First-principles data

At the v2-sregTM level, a thin film exposing the (11-20) face of TiAuAl (about 11 Å thick, with Sn for the outermost Al) shows an average DOS within approximately ±0.2 eV of the Fermi level of 0.725 states/eV per atom, a near-EF spin polarization of 1.22 % and a highest spin magnetic moment among all atomic sites of 0.485 μ_B. According to PBEsol+U+SOC, Li3PrSb2 (space group P-3m1, trigonal) has an average DOS within approximately ±0.2 eV of the Fermi level of 0.075 states/eV per atom, a highest spin magnetic moment among all atomic sites of 1.882 μ_B and a maximum absolute site-resolved orbital moment m_orb of 1.361 μ_B. According to r2SCAN, the (100) surface plane of CuFeSb (space group P4/nmm, tetragonal) (7.7 Å film) has an average DOS within approximately ±0.2 eV of the Fermi level of 0.528 states/eV per atom, a near-EF spin polarization of -23.43 % and a highest spin magnetic moment among all atomic sites of 3.025 μ_B. At the rev-vdW-DF2 level, the (010) surface plane of YPtAg (space group Cmcm, orthorhombic) (19.0 Å film) shows an average DOS within approximately ±0.2 eV of the Fermi level of 0.446 states/eV per atom. According to r2SCAN+SOC, the (110) surface plane of Sc2NbZn (space group P4/mmm, tetragonal) (8.7 Å film) has an average DOS within approximately ±0.2 eV of the Fermi level of 1.026 states/eV per atom. At the rev-vdW-DF2 level, the (001) surface plane of MgHf5Ir6 (space group Immm, orthorhombic) (19.6 Å film) shows an average DOS within approximately ±0.2 eV of the Fermi level of 0.585 states/eV per atom. At the HLE17 level, the (100) surface plane of Hf2Rh2Au (space group P4/mbm, tetragonal) (11.0 Å film) (remark: doubtful) shows an average DOS within approximately ±0.2 eV of the Fermi level of 0.590 states/eV per atom. At the PBEsol level, the (11-20) surface of Y4PdCu2Zn (space group R-3m) (9.8 Å film) shows an average DOS within approximately ±0.2 eV of the Fermi level of 0.857 states/eV per atom. At the PBEsol level, WRu4Al3 (space group I4/mmm) shows an average DOS within approximately ±0.2 eV of the Fermi level of 0.342 states/eV per atom, an arithmetic mean of the Voigt and Reuss shear moduli of 130.7 GPa, a polycrystalline Young's modulus (Hill) of 334.1 GPa, a second-order elastic constant C11 of 431.8 GPa, a second-order elastic constant C12 of 161.0 GPa and a second-order elastic constant C13 of 163.3 GPa. According to HISS, the (101) surface plane of CoNi4 (space group I4/m, tetragonal) (8.8 Å film) (remark: doubtful: the cells may be in different spin or electronic states, so their differences needn't come from the stated change) has an average DOS within approximately ±0.2 eV of the Fermi level of 0.178 states/eV per atom, a near-EF spin polarization of 8.84 % and a highest spin magnetic moment among all atomic sites of 1.931 μ_B. According to BEEF-vdW, the (110) surface plane of Ni3Sn2Sb (space group Cmcm, orthorhombic) (17.7 Å film) has an average DOS within approximately ±0.2 eV of the Fermi level of 0.572 states/eV per atom. At the optB88-vdW level, the (10-10) surface plane of HfNiGa (space group P-62m, hexagonal) (5.9 Å film) shows an average DOS within approximately ±0.2 eV of the Fermi level of 1.053 states/eV per atom. According to r2SCAN+SOC, the (100) surface plane of La4YSn3 (space group I4/mcm, tetragonal) (12.4 Å film) has an average DOS within approximately ±0.2 eV of the Fermi level of 0.930 states/eV per atom. At the PBEsol level, the (110) surface plane of Ba3In2Ge4 (space group C2/m, monoclinic) (8.4 Å film) shows an average DOS within approximately ±0.2 eV of the Fermi level of 0.496 states/eV per atom. According to HSE06, the (100) surface of Y2AuSi2 (space group P4/mbm) (6.8 Å film) (remark: doubtful) has an average DOS within approximately ±0.2 eV of the Fermi level of 0.354 states/eV per atom. At the GAM level, the (101) surface plane of V3Cr2Ru (space group P4/mmm, tetragonal) (11.0 Å film) shows an average DOS within approximately ±0.2 eV of the Fermi level of 0.979 states/eV per atom.